{"compound": "barium dititanate", "space_group": "#12", "system": "(001) plane strained biaxially by -1.5%", "method": "PBE", "m_e* [m_e]": 0.82}
{"compound": "CNTiV", "space_group": "#123", "method": "SevenNet-0 (machine-learned potential)", "B_0 [GPa]": 271}